Relaxed structures from a DFT study of Cl at the coincidence interface of Mo(110) with β-Si3N4(0001)

They can include metastable forms and reference structures, such as a clean host or a free molecule. Learned potentials proposed many of the starting structures, and made any amorphous part.

A periodic cell (ClMo89N64Si48), relaxed in r2SCAN with the first 43 atoms held:
202
Lattice="0 7.7175 0 -13.6428 0 0 -1.589 -1.1952 25.0863" pbc="T T T"
Mo -8.42 0.877 0.298
Mo -11.044 1.123 0.42
Mo -5.679 1.087 0.377
Mo -12.134 3.573 0.398
Mo -6.43 3.648 0.365
Mo -1.152 3.65 0.389
Mo -9.145 3.692 0.401
Mo -12.894 6.326 0.419
Mo -1.97 6.362 0.403
Mo -0.095 1.065 0.539
Mo -3.803 3.901 0.468
Mo -4.747 6.328 0.488
Mo -2.956 1.171 0.599
Mo -10.226 6.048 0.669
Mo -7.429 6.262 0.733
N -11.529 1.501 22.033
N -2.222 1.028 22.066
N -6.637 1.457 22.091
Si -14.833 2.458 22.116
N -9.056 4.964 22.099
N -4.761 5.199 22.065
N -13.46 5.405 22.12
Si -10.848 -0.092 22.189
Si -8.401 1.648 22.213
Si -4.013 3.615 22.18
N -2.261 3.849 22.215
Si -1.586 5.47 22.223
Si -7.99 6.339 22.232
N -9.079 0.025 22.329
N -4.514 -0.034 23.431
Si -12.052 2.371 23.426
N -13.751 2.521 23.428
Si -2.784 0.249 23.51
Si -5.623 1.343 23.496
Si -12.49 5.491 23.542
Si -5.175 6.053 23.508
N -11.491 -0.788 23.635
N -8.998 2.539 23.582
N -4.45 2.666 23.573
N -11.335 4.028 23.596
Si -9.538 4.213 23.588
N -6.906 6.341 23.62
N -2.11 6.243 23.74
Mo -10.16 2.351 2.581
Mo -7.416 2.395 2.605
Mo -0.171 4.969 2.608
Mo -11.986 7.51 2.649
Mo -6.506 -0.111 2.722
Mo -12.904 2.388 2.702
Mo -4.706 2.432 2.676
Mo -1.975 2.439 2.664
Mo -11.084 4.908 2.688
Mo -8.318 4.92 2.748
Mo -5.597 4.962 2.725
Mo -2.884 5.005 2.679
Mo -9.254 7.542 2.688
Mo -3.811 7.548 2.681
Mo -1.073 7.532 2.676
Mo -13.805 1.105 4.895
Mo -11.075 1.09 4.907
Mo -8.365 1.106 4.891
Mo -5.611 1.114 4.891
Mo -2.881 1.11 4.918
Mo -11.995 3.655 4.907
Mo -9.261 3.659 4.897
Mo -6.52 3.669 4.911
Mo -3.786 3.686 4.912
Mo -1.069 3.689 4.907
Mo -12.893 6.246 4.903
Mo -10.177 6.241 4.906
Mo -4.711 6.249 4.914
Mo -7.439 6.252 4.92
Mo -1.971 6.251 4.916
Mo -11.994 -0.192 7.148
Mo -9.253 -0.187 7.125
Mo -6.526 -0.182 7.14
Mo -3.787 -0.183 7.143
Mo -12.899 2.394 7.131
Mo -10.18 2.368 7.128
Mo -7.428 2.391 7.119
Mo -4.698 2.395 7.124
Mo -1.98 2.393 7.133
Mo -11.092 4.955 7.145
Mo -8.365 4.951 7.121
Mo -5.604 4.969 7.141
Mo -2.888 4.978 7.149
Mo -1.07 -0.183 7.152
Mo -13.803 4.968 7.164
Mo -5.637 1.04 9.316
Mo -8.344 1.113 9.335
Mo -9.241 3.663 9.323
Mo -6.536 3.692 9.298
Mo -11.063 1.107 9.371
Mo -2.92 1.077 9.379
Mo -13.816 1.159 9.36
Mo -11.953 3.645 9.382
Mo -3.799 3.683 9.378
Mo -1.096 3.679 9.371
Mo -10.143 6.218 9.357
Mo -7.427 6.229 9.358
Mo -4.745 6.238 9.424
Mo -2.012 6.245 9.423
Mo -12.874 6.276 9.403
Mo -9.183 -0.193 11.437
Mo -4.77 2.421 11.376
Mo -7.404 2.42 11.478
Mo -13.658 4.749 11.483
Mo -1.197 -0.181 11.557
Mo -6.484 -0.09 11.637
Mo -12.928 2.322 11.593
Mo -10.228 2.339 11.589
Mo -8.333 4.837 11.576
Mo -10.884 4.921 11.584
Mo -5.677 5.039 11.641
Mo -2.058 2.286 11.739
Mo -2.919 4.984 11.652
Mo -3.853 -0.058 11.76
Cl -12.606 6.919 11.823
N -2.406 0.712 13.142
Si -10.838 -0.103 13.436
N -6.75 1.357 13.441
N -11.534 1.521 13.36
N -2.388 3.677 13.398
Si -4.134 3.516 13.508
N -9.094 4.996 13.535
N -4.684 5.184 13.504
Si -1.501 5.974 13.462
Si -8.48 1.639 13.582
Si -14.34 3.324 13.621
Si -7.995 6.358 13.593
N -9.107 0.01 13.702
N -13.712 4.998 13.76
N -4.602 0.017 14.732
Si -2.849 0.264 14.808
Si -5.696 1.404 14.845
N -11.364 3.924 14.833
Si -12.018 2.289 14.86
Si -9.607 4.11 14.907
Si -5.248 6.099 14.872
N -11.472 6.746 14.866
N -13.771 2.481 14.998
N -8.905 2.512 15.014
N -4.614 2.772 14.991
Si -12.449 5.285 14.953
N -6.997 6.276 15.006
N -2.079 6.428 15.001
Si -10.866 -0.173 16.346
N -2.318 1.087 16.285
N -11.574 1.437 16.325
N -6.632 1.434 16.349
Si -1.221 2.462 16.344
N -2.267 3.886 16.295
N -9.103 0.009 16.388
Si -8.39 1.624 16.414
Si -4.038 3.674 16.365
N -9.12 4.927 16.384
N -13.425 5.35 16.408
N -4.769 5.28 16.35
Si -1.552 5.5 16.379
Si -8.039 6.316 16.416
N -4.566 0.021 17.739
Si -2.808 0.218 17.747
Si -5.616 1.439 17.774
Si -12.106 2.282 17.76
N -13.878 2.417 17.786
N -8.865 2.488 17.848
N -4.546 2.844 17.81
N -11.393 3.895 17.789
Si -9.627 4.081 17.818
Si -12.432 5.321 17.832
Si -5.281 6.124 17.788
N -7.046 6.293 17.848
N -2.049 6.342 17.82
N -11.37 6.728 17.814
N -2.286 1.036 19.204
N -11.601 1.447 19.204
N -6.6 1.469 19.229
Si -1.226 2.45 19.223
N -2.27 3.872 19.242
N -4.794 5.267 19.228
Si -10.841 -0.146 19.262
N -9.082 0.031 19.31
Si -8.364 1.641 19.289
Si -4.03 3.675 19.256
N -9.105 4.919 19.257
N -13.428 5.357 19.268
Si -1.56 5.487 19.276
Si -8.037 6.325 19.297
Si -2.799 0.193 20.648
Si -12.1 2.322 20.623
N -13.865 2.451 20.643
N -11.359 -0.957 20.729
N -4.561 0.005 20.677
Si -5.607 1.43 20.664
N -8.863 2.486 20.729
N -4.521 2.814 20.692
N -11.384 3.934 20.712
Si -9.607 4.091 20.705
Si -12.428 5.358 20.7
Si -5.28 6.107 20.672
N -7.038 6.315 20.732
N -2.072 6.308 20.731

A periodic cell (ClMo89N64Si48), relaxed in r2SCAN with the first 43 atoms held:
202
Lattice="0 7.7175 0 -13.6428 0 0 -1.589 -1.1952 25.0863" pbc="T T T"
Mo -8.42 0.877 0.298
Mo -11.044 1.123 0.42
Mo -5.679 1.087 0.377
Mo -12.134 3.573 0.398
Mo -6.43 3.648 0.365
Mo -1.152 3.65 0.389
Mo -9.145 3.692 0.401
Mo -12.894 6.326 0.419
Mo -1.97 6.362 0.403
Mo -0.095 1.065 0.539
Mo -3.803 3.901 0.468
Mo -4.747 6.328 0.488
Mo -2.956 1.171 0.599
Mo -10.226 6.048 0.669
Mo -7.429 6.262 0.733
N -11.529 1.501 22.033
N -2.222 1.028 22.066
N -6.637 1.457 22.091
Si -14.833 2.458 22.116
N -9.056 4.964 22.099
N -4.761 5.199 22.065
N -13.46 5.405 22.12
Si -10.848 -0.092 22.189
Si -8.401 1.648 22.213
Si -4.013 3.615 22.18
N -2.261 3.849 22.215
Si -1.586 5.47 22.223
Si -7.99 6.339 22.232
N -9.079 0.025 22.329
N -4.514 -0.034 23.431
Si -12.052 2.371 23.426
N -13.751 2.521 23.428
Si -2.784 0.249 23.51
Si -5.623 1.343 23.496
Si -12.49 5.491 23.542
Si -5.175 6.053 23.508
N -11.491 -0.788 23.635
N -8.998 2.539 23.582
N -4.45 2.666 23.573
N -11.335 4.028 23.596
Si -9.538 4.213 23.588
N -6.906 6.341 23.62
N -2.11 6.243 23.74
Mo -10.155 2.356 2.573
Mo -7.411 2.401 2.599
Mo -0.169 4.974 2.602
Mo -11.982 7.515 2.64
Mo -6.501 -0.106 2.715
Mo -12.9 2.392 2.694
Mo -4.701 2.441 2.671
Mo -1.97 2.443 2.652
Mo -11.077 4.908 2.68
Mo -8.312 4.925 2.742
Mo -5.596 4.967 2.719
Mo -2.885 5.01 2.673
Mo -9.249 7.548 2.677
Mo -1.07 7.536 2.665
Mo -3.81 7.555 2.68
Mo -13.803 1.118 4.881
Mo -11.067 1.103 4.89
Mo -8.353 1.114 4.882
Mo -5.607 1.125 4.884
Mo -2.875 1.118 4.898
Mo -11.982 3.663 4.884
Mo -9.25 3.665 4.884
Mo -6.514 3.68 4.905
Mo -3.772 3.691 4.898
Mo -1.06 3.701 4.894
Mo -12.884 6.253 4.877
Mo -10.17 6.254 4.893
Mo -7.435 6.26 4.91
Mo -4.705 6.262 4.908
Mo -1.966 6.263 4.899
Mo -11.982 -0.173 7.115
Mo -9.245 -0.168 7.108
Mo -6.514 -0.171 7.128
Mo -3.774 -0.167 7.126
Mo -1.049 -0.167 7.111
Mo -12.883 2.404 7.113
Mo -10.162 2.399 7.104
Mo -7.426 2.418 7.109
Mo -4.686 2.409 7.104
Mo -1.973 2.401 7.136
Mo -13.789 4.961 7.123
Mo -11.073 4.968 7.115
Mo -8.353 4.98 7.114
Mo -5.592 4.987 7.11
Mo -2.876 4.992 7.133
Mo -5.63 1.116 9.248
Mo -11.081 1.128 9.324
Mo -8.342 1.131 9.302
Mo -9.248 3.682 9.339
Mo -6.529 3.721 9.277
Mo -3.776 3.695 9.348
Mo -1.038 3.692 9.347
Mo -7.409 6.234 9.346
Mo -12.867 6.261 9.332
Mo -1.918 6.287 9.323
Mo -2.853 1.114 9.368
Mo -13.834 1.167 9.388
Mo -11.946 3.667 9.375
Mo -10.163 6.238 9.358
Mo -4.687 6.298 9.441
Mo -4.719 2.448 11.349
Mo -9.192 -0.133 11.409
Mo -2.796 4.966 11.392
Mo -12.06 -0.126 11.469
Mo -7.4 2.413 11.481
Mo -13.591 4.992 11.483
Mo -6.601 -0.044 11.553
Mo -10.182 2.345 11.585
Mo -12.891 2.387 11.57
Mo -8.301 4.848 11.555
Mo -10.956 5.061 11.615
Mo -1.138 -0.19 11.652
Mo -2.04 2.287 11.747
Mo -5.656 4.866 11.701
Cl -4.235 7.06 11.756
N -2.148 0.846 13.213
N -11.578 1.424 13.348
N -6.761 1.323 13.441
N -2.339 3.972 13.427
Si -4.088 3.553 13.53
N -9.164 4.995 13.516
Si -1.58 5.743 13.511
Si -10.912 -0.279 13.573
Si -8.501 1.606 13.582
Si -14.277 3.32 13.588
N -4.977 5.021 13.629
Si -8.037 6.343 13.59
N -9.179 -0.021 13.66
N -13.651 4.994 13.754
N -4.584 -0.03 14.753
Si -2.812 0.258 14.773
Si -5.662 1.359 14.839
N -11.371 3.866 14.844
Si -12.047 2.239 14.861
Si -9.621 4.085 14.904
Si -5.306 6.073 14.915
N -13.784 2.484 15.001
N -8.905 2.491 15.009
N -4.523 2.696 14.981
Si -12.456 5.233 15.002
N -7.052 6.314 15.016
N -2.106 6.384 14.997
N -11.463 6.672 15.021
N -2.299 1.05 16.288
N -11.595 1.413 16.34
N -6.621 1.433 16.341
Si -1.232 2.44 16.347
N -2.278 3.863 16.31
Si -10.87 -0.185 16.426
N -9.116 0.011 16.413
Si -8.379 1.619 16.417
Si -4.045 3.643 16.369
N -9.131 4.911 16.381
N -4.804 5.241 16.376
N -13.448 5.312 16.438
Si -1.575 5.479 16.395
Si -8.065 6.313 16.427
Si -2.814 0.203 17.745
N -4.572 0 17.753
Si -5.617 1.42 17.776
Si -12.118 2.275 17.767
N -13.885 2.408 17.791
N -8.862 2.483 17.849
N -4.546 2.82 17.819
N -11.399 3.886 17.799
Si -9.632 4.072 17.821
Si -5.292 6.106 17.802
N -2.062 6.324 17.832
Si -12.446 5.305 17.855
N -7.059 6.288 17.854
N -11.38 6.713 17.87
N -2.289 1.025 19.204
N -11.603 1.445 19.213
N -6.604 1.459 19.231
Si -1.233 2.44 19.225
N -4.804 5.252 19.239
Si -10.847 -0.148 19.293
N -9.089 0.028 19.325
Si -8.366 1.636 19.292
Si -4.035 3.662 19.259
N -2.276 3.861 19.252
N -9.11 4.915 19.259
N -13.439 5.346 19.287
Si -1.569 5.475 19.285
Si -8.044 6.321 19.303
Si -2.803 0.189 20.649
Si -12.104 2.322 20.626
N -13.868 2.447 20.645
N -11.363 -0.962 20.747
N -4.564 0 20.682
Si -5.609 1.424 20.664
N -8.864 2.485 20.73
N -4.523 2.807 20.698
N -11.385 3.933 20.718
Si -9.608 4.088 20.706
Si -12.43 5.353 20.707
Si -5.283 6.103 20.674
N -7.04 6.312 20.735
N -2.078 6.304 20.737

A periodic cell (ClMo89N64Si48), relaxed in r2SCAN with the first 43 atoms held:
202
Lattice="0 7.7175 0 -13.6428 0 0 -1.589 -1.1952 25.0863" pbc="T T T"
Mo -8.42 0.877 0.298
Mo -11.044 1.123 0.42
Mo -5.679 1.087 0.377
Mo -12.134 3.573 0.398
Mo -6.43 3.648 0.365
Mo -1.152 3.65 0.389
Mo -9.145 3.692 0.401
Mo -12.894 6.326 0.419
Mo -1.97 6.362 0.403
Mo -0.095 1.065 0.539
Mo -3.803 3.901 0.468
Mo -4.747 6.328 0.488
Mo -2.956 1.171 0.599
Mo -10.226 6.048 0.669
Mo -7.429 6.262 0.733
N -11.529 1.501 22.033
N -2.222 1.028 22.066
N -6.637 1.457 22.091
Si -14.833 2.458 22.116
N -9.056 4.964 22.099
N -4.761 5.199 22.065
N -13.46 5.405 22.12
Si -10.848 -0.092 22.189
Si -8.401 1.648 22.213
Si -4.013 3.615 22.18
N -2.261 3.849 22.215
Si -1.586 5.47 22.223
Si -7.99 6.339 22.232
N -9.079 0.025 22.329
N -4.514 -0.034 23.431
Si -12.052 2.371 23.426
N -13.751 2.521 23.428
Si -2.784 0.249 23.51
Si -5.623 1.343 23.496
Si -12.49 5.491 23.542
Si -5.175 6.053 23.508
N -11.491 -0.788 23.635
N -8.998 2.539 23.582
N -4.45 2.666 23.573
N -11.335 4.028 23.596
Si -9.538 4.213 23.588
N -6.906 6.341 23.62
N -2.11 6.243 23.74
Mo -10.167 2.355 2.578
Mo -7.423 2.398 2.603
Mo -0.177 4.972 2.601
Mo -11.992 7.512 2.642
Mo -6.514 -0.107 2.714
Mo -12.913 2.389 2.696
Mo -4.716 2.44 2.67
Mo -1.982 2.445 2.654
Mo -11.089 4.908 2.683
Mo -8.326 4.922 2.745
Mo -5.605 4.967 2.723
Mo -2.892 5.008 2.676
Mo -9.259 7.545 2.681
Mo -1.081 7.534 2.668
Mo -3.821 7.557 2.677
Mo -13.829 1.109 4.887
Mo -11.086 1.094 4.898
Mo -8.379 1.104 4.877
Mo -5.632 1.116 4.884
Mo -2.906 1.113 4.892
Mo -12.009 3.659 4.896
Mo -9.275 3.656 4.893
Mo -6.541 3.669 4.906
Mo -3.799 3.685 4.904
Mo -1.082 3.69 4.906
Mo -12.913 6.245 4.888
Mo -10.195 6.243 4.906
Mo -7.461 6.25 4.92
Mo -4.732 6.25 4.906
Mo -1.996 6.259 4.898
Mo -12.023 -0.179 7.109
Mo -9.285 -0.201 7.132
Mo -6.561 -0.183 7.128
Mo -3.811 -0.17 7.125
Mo -1.106 -0.157 7.114
Mo -12.911 2.392 7.124
Mo -10.194 2.371 7.114
Mo -7.465 2.386 7.119
Mo -4.725 2.4 7.109
Mo -2.004 2.423 7.14
Mo -8.384 4.948 7.117
Mo -13.844 4.964 7.134
Mo -11.108 4.954 7.127
Mo -5.629 4.966 7.127
Mo -2.918 4.992 7.13
Mo -5.666 1.04 9.3
Mo -11.104 1.075 9.331
Mo -8.375 1.085 9.34
Mo -2.957 1.086 9.343
Mo -13.89 1.155 9.341
Mo -6.558 3.674 9.285
Mo -7.456 6.207 9.345
Mo -12.984 6.292 9.275
Mo -11.991 3.626 9.362
Mo -9.299 3.67 9.367
Mo -3.824 3.687 9.376
Mo -1.149 3.679 9.358
Mo -10.203 6.202 9.351
Mo -4.782 6.245 9.384
Mo -2.07 6.258 9.412
Cl -12.848 4.927 11.262
Mo -9.226 -0.254 11.424
Mo -4.787 2.41 11.379
Mo -12.086 -0.128 11.458
Mo -1.133 -0.103 11.522
Mo -7.402 2.381 11.49
Mo -8.266 4.808 11.543
Mo -6.506 -0.136 11.62
Mo -12.93 2.276 11.586
Mo -5.576 5.021 11.635
Mo -2.927 5.042 11.6
Mo -3.826 -0.073 11.743
Mo -10.186 2.317 11.651
Mo -2.139 2.28 11.696
Mo -10.693 4.654 12.224
N -2.388 0.697 13.119
N -2.292 3.709 13.273
N -6.763 1.311 13.442
N -11.519 1.394 13.388
Si -1.177 6.136 13.438
Si -4.044 3.533 13.493
N -4.625 5.186 13.517
Si -10.882 -0.283 13.581
Si -8.505 1.567 13.585
Si -14.236 3.377 13.553
N -9.065 4.957 13.562
Si -7.948 6.334 13.564
N -9.14 -0.072 13.673
N -13.617 4.986 13.857
N -4.571 0.006 14.721
N -11.304 3.877 14.741
Si -2.808 0.243 14.788
Si -5.664 1.395 14.825
Si -12.025 2.225 14.849
Si -9.537 4.046 14.942
Si -5.218 6.089 14.868
N -13.755 2.471 14.969
N -8.874 2.452 15.026
N -4.564 2.763 14.958
Si -12.42 5.227 15.039
N -6.978 6.251 14.998
N -1.963 6.448 14.955
N -11.43 6.667 15.038
N -2.302 1.083 16.272
N -11.556 1.422 16.34
N -6.592 1.427 16.341
Si -1.202 2.456 16.316
N -2.245 3.883 16.263
N -4.744 5.273 16.349
Si -1.514 5.493 16.348
Si -10.831 -0.185 16.431
N -9.069 -0.015 16.412
Si -8.345 1.593 16.43
Si -4.01 3.666 16.35
N -9.078 4.889 16.395
Si -8.008 6.291 16.415
N -13.395 5.301 16.476
N -4.542 0.011 17.738
Si -2.782 0.21 17.733
Si -5.586 1.431 17.772
Si -12.098 2.274 17.765
N -13.866 2.409 17.776
N -4.525 2.84 17.8
N -11.365 3.884 17.783
Si -9.598 4.057 17.831
Si -5.256 6.116 17.787
N -2.025 6.333 17.8
N -8.838 2.467 17.853
Si -12.408 5.309 17.879
N -7.023 6.28 17.85
N -11.344 6.716 17.877
N -2.272 1.029 19.197
N -11.589 1.447 19.215
N -6.58 1.462 19.225
Si -1.216 2.444 19.214
N -2.257 3.868 19.233
N -4.779 5.262 19.229
Si -10.825 -0.144 19.3
N -9.065 0.024 19.327
Si -8.342 1.631 19.297
Si -4.016 3.67 19.251
N -9.086 4.909 19.26
N -13.418 5.348 19.293
Si -1.55 5.483 19.266
Si -8.02 6.318 19.299
Si -2.791 0.19 20.643
Si -12.098 2.324 20.626
N -13.862 2.449 20.642
N -11.352 -0.962 20.748
N -4.553 0.003 20.677
Si -5.598 1.427 20.666
N -8.854 2.483 20.728
N -4.513 2.812 20.69
N -11.376 3.934 20.713
Si -9.598 4.087 20.707
Si -12.422 5.355 20.715
Si -5.271 6.105 20.671
N -7.029 6.31 20.735
N -2.066 6.304 20.724

A periodic cell (ClMo89N64Si48), relaxed in r2SCAN with the first 43 atoms held:
202
Lattice="0 7.7175 0 -13.6428 0 0 -1.589 -1.1952 25.0863" pbc="T T T"
Mo -8.42 0.877 0.298
Mo -11.044 1.123 0.42
Mo -5.679 1.087 0.377
Mo -12.134 3.573 0.398
Mo -6.43 3.648 0.365
Mo -1.152 3.65 0.389
Mo -9.145 3.692 0.401
Mo -12.894 6.326 0.419
Mo -1.97 6.362 0.403
Mo -0.095 1.065 0.539
Mo -3.803 3.901 0.468
Mo -4.747 6.328 0.488
Mo -2.956 1.171 0.599
Mo -10.226 6.048 0.669
Mo -7.429 6.262 0.733
N -11.529 1.501 22.033
N -2.222 1.028 22.066
N -6.637 1.457 22.091
Si -14.833 2.458 22.116
N -9.056 4.964 22.099
N -4.761 5.199 22.065
N -13.46 5.405 22.12
Si -10.848 -0.092 22.189
Si -8.401 1.648 22.213
Si -4.013 3.615 22.18
N -2.261 3.849 22.215
Si -1.586 5.47 22.223
Si -7.99 6.339 22.232
N -9.079 0.025 22.329
N -4.514 -0.034 23.431
Si -12.052 2.371 23.426
N -13.751 2.521 23.428
Si -2.784 0.249 23.51
Si -5.623 1.343 23.496
Si -12.49 5.491 23.542
Si -5.175 6.053 23.508
N -11.491 -0.788 23.635
N -8.998 2.539 23.582
N -4.45 2.666 23.573
N -11.335 4.028 23.596
Si -9.538 4.213 23.588
N -6.906 6.341 23.62
N -2.11 6.243 23.74
Mo -10.149 2.363 2.578
Mo -7.404 2.412 2.598
Mo -13.801 4.984 2.603
Mo -11.975 7.525 2.642
Mo -6.495 -0.095 2.715
Mo -12.893 2.401 2.698
Mo -4.693 2.448 2.671
Mo -1.961 2.455 2.654
Mo -11.072 4.92 2.691
Mo -8.308 4.934 2.745
Mo -5.587 4.977 2.722
Mo -2.871 5.02 2.673
Mo -1.059 7.546 2.673
Mo -9.243 7.555 2.686
Mo -3.799 7.564 2.679
Mo -13.785 1.13 4.889
Mo -11.061 1.12 4.901
Mo -8.343 1.128 4.886
Mo -5.592 1.137 4.883
Mo -2.859 1.131 4.904
Mo -11.98 3.682 4.903
Mo -9.243 3.681 4.895
Mo -6.5 3.694 4.899
Mo -3.762 3.708 4.899
Mo -1.048 3.711 4.9
Mo -12.876 6.265 4.901
Mo -10.161 6.272 4.899
Mo -7.42 6.273 4.915
Mo -4.687 6.273 4.901
Mo -1.954 6.278 4.904
Mo -6.484 -0.151 7.115
Mo -11.964 -0.144 7.134
Mo -9.229 -0.147 7.103
Mo -3.754 -0.142 7.131
Mo -1.031 -0.128 7.146
Mo -12.871 2.442 7.134
Mo -10.142 2.427 7.114
Mo -7.404 2.436 7.109
Mo -4.665 2.432 7.103
Mo -1.952 2.439 7.126
Mo -11.061 4.979 7.138
Mo -8.334 5.003 7.107
Mo -5.569 5.003 7.123
Mo -2.846 5.02 7.137
Mo -13.777 5.012 7.151
Mo -11.077 1.138 9.314
Mo -8.266 1.148 9.271
Mo -5.584 1.086 9.298
Mo -9.219 3.705 9.347
Mo -6.498 3.726 9.265
Mo -3.762 3.737 9.349
Mo -7.383 6.27 9.335
Mo -2.857 1.119 9.35
Mo -13.805 1.202 9.383
Mo -11.976 3.709 9.404
Mo -1.075 3.718 9.367
Mo -12.866 6.304 9.353
Mo -10.137 6.297 9.365
Mo -4.69 6.271 9.405
Mo -1.969 6.312 9.406
Mo -4.702 2.478 11.334
Mo -9.083 -0.082 11.378
Mo -9.896 2.355 11.514
Mo -7.309 2.442 11.513
Mo -8.206 4.862 11.521
Mo -13.694 5.018 11.456
Mo -1.025 -0.136 11.572
Mo -6.423 -0.036 11.624
Mo -12.083 0.075 11.597
Mo -2.831 5.031 11.645
Mo -5.643 5.053 11.647
Mo -3.748 0.001 11.698
Mo -2.077 2.365 11.717
Mo -10.864 5.546 11.715
Cl -12 3.418 11.907
N -2.34 0.723 13.132
N -2.473 3.728 13.386
N -11.633 1.062 13.47
N -6.787 1.335 13.45
Si -4.193 3.546 13.5
N -9.221 4.98 13.477
N -4.742 5.211 13.505
Si -1.344 6.089 13.471
Si -8.53 1.57 13.584
Si -14.453 3.347 13.598
Si -8.003 6.277 13.567
Si -10.826 -0.492 13.666
N -9.119 -0.081 13.658
N -13.688 4.941 13.78
N -4.606 0.016 14.731
Si -2.843 0.254 14.792
Si -5.715 1.392 14.843
Si -12.085 2.07 14.835
N -11.396 3.716 14.83
N -13.827 2.421 14.925
Si -9.657 4.028 14.885
Si -5.27 6.104 14.881
N -8.921 2.448 15.014
N -4.66 2.779 14.976
Si -12.455 5.095 15.029
N -7.027 6.228 14.994
N -2.034 6.436 14.997
N -11.408 6.488 15.11
N -2.347 1.075 16.281
Si -1.242 2.436 16.317
N -2.29 3.863 16.277
N -4.774 5.276 16.348
N -9.122 -0.045 16.409
N -11.644 1.312 16.352
N -6.647 1.399 16.35
Si -8.405 1.574 16.421
Si -4.061 3.661 16.354
N -9.131 4.856 16.361
Si -1.566 5.471 16.378
Si -8.062 6.257 16.409
Si -10.879 -0.269 16.458
N -13.454 5.238 16.455
N -4.58 0.004 17.745
Si -2.822 0.201 17.744
Si -5.629 1.42 17.774
Si -12.13 2.227 17.757
N -13.899 2.389 17.766
N -8.882 2.442 17.85
N -4.567 2.833 17.803
N -11.403 3.839 17.789
Si -9.637 4.035 17.812
Si -5.293 6.108 17.789
N -7.061 6.257 17.839
N -2.056 6.326 17.818
Si -12.449 5.257 17.87
N -11.379 6.657 17.91
N -2.297 1.024 19.199
N -11.617 1.417 19.215
N -6.608 1.453 19.232
Si -1.238 2.436 19.212
N -2.282 3.858 19.235
N -9.108 4.889 19.246
N -4.801 5.256 19.227
Si -10.851 -0.172 19.306
N -9.091 0.006 19.327
Si -8.372 1.616 19.296
Si -4.042 3.663 19.25
N -13.445 5.322 19.295
Si -1.573 5.471 19.278
Si -8.046 6.299 19.294
Si -2.804 0.188 20.649
Si -12.108 2.313 20.621
N -13.873 2.443 20.636
N -4.565 -0.001 20.679
Si -5.61 1.423 20.664
N -8.868 2.475 20.729
N -4.526 2.809 20.692
N -11.386 3.923 20.712
Si -9.608 4.081 20.705
Si -12.432 5.342 20.712
Si -5.283 6.101 20.67
N -7.042 6.302 20.728
N -2.078 6.302 20.732
N -11.363 -0.975 20.761
